First-principles data

| compound | method | remark | result |
|---|---|---|---|
| P63/mmc La(0001) on F-43m BAs(110) | r2SCAN+rVV10 | this method failed a lab check: work of separation | work of interfacial separation 2.34 J/m² |
| NaBr(100) on top of cubic GeTe(100) | r2SCAN+rVV10 | - | work of interfacial separation 0.369 J/m²; shortest film–substrate distance 3.25 Å; interfacial dipole -0.363 eV |